According to PBEsol on rescaled r²SCAN geometries, B trapped at a vacancy of Si in NiSi [Pnma] (B next to 6 Ni and 2 Si) (remark: not checked against measurements) has a binding energy of interstitial B to the vacancy (positive if they attract, without zero-point energy) of 2.54 eV and a binding energy of interstitial B to the vacancy (positive if they attract, with zero-point energy from r2SCAN) of 2.57 eV.

According to RPBE on rescaled r²SCAN geometries, boron trapped by the aluminum vacancy in nickel monoaluminide [Pm-3m, no. 221] (boron with 8 Ni and 6 Al in its coordination shell) (remark: not checked against measurements; the lone vacancy reconstructs, with one Ni atom moved from its own site to a site of Al) has a binding energy of interstitial B to the vacancy (positive if they attract, without zero-point energy) of 2.46 eV and a binding energy of interstitial B to the vacancy (positive if they attract, with zero-point energy from r2SCAN) of 2.54 eV.

At the PBEsol on rescaled r²SCAN geometries level, boron trapped by the carbon vacancy in Ti2AlC [P6_3/mmc, no. 194] (B adjacent to 6 Ti) (remark: not checked against measurements) shows a binding energy of interstitial B to the vacancy (positive if they attract, without zero-point energy) of 1.91 eV and a binding energy of interstitial B to the vacancy (positive if they attract, with zero-point energy from r2SCAN) of 1.87 eV.

At the r²SCAN+rVV10 on rescaled r²SCAN geometries level, boron trapped by the titanium vacancy in titanium trialuminide [I4/mmm, no. 139] (B with 5 Al and 3 Ti neighbors, host Al shifted off the regular lattice positions) (remark: not checked against measurements; a site further from the vacancy may bind it more) shows a binding energy of interstitial B to the vacancy (positive if they attract, without zero-point energy) of 0.13 eV and a binding energy of interstitial B to the vacancy (positive if they attract, with zero-point energy from r2SCAN) of 0.16 eV.

According to RPBE on rescaled r²SCAN geometries, boron trapped by the aluminum vacancy in trinickel aluminide [Pm-3m, no. 221] (B adjacent to 8 Ni) (remark: not checked against measurements; run without spin, though r2SCAN would give the crystal moments) has a binding energy of interstitial B to the vacancy (positive if they attract, without zero-point energy) of 0.25 eV and a binding energy of interstitial B to the vacancy (positive if they attract, with zero-point energy from r2SCAN) of 0.33 eV.

At the PBEsol on rescaled r²SCAN geometries level, boron trapped by the tantalum vacancy in tantalum nitride [P-6m2, no. 187] (B adjacent to 2 N) (remark: not checked against measurements) shows a binding energy of interstitial B to the vacancy (positive if they attract, without zero-point energy) of 3.72 eV and a binding energy of interstitial B to the vacancy (positive if they attract, with zero-point energy from r2SCAN) of 3.72 eV.

According to r2SCAN, B trapped at a vacancy in Rh [Fm-3m] (B next to 5 Rh) (remark: not checked against measurements) has a binding energy of interstitial B to the vacancy (positive if they attract, without zero-point energy) of 0.60 eV and a binding energy of interstitial B to the vacancy (positive if they attract, with zero-point energy) of 0.63 eV.

At the r²SCAN+rVV10 on rescaled r²SCAN geometries level, boron trapped by the titanium vacancy in titanium aluminide [P4/mmm, no. 123] (boron with 4 Ti and 8 Al in its coordination shell) (remark: not checked against measurements; run without spin, though r2SCAN would give the crystal moments) shows a binding energy of interstitial B to the vacancy (positive if they attract, without zero-point energy) of 0.33 eV.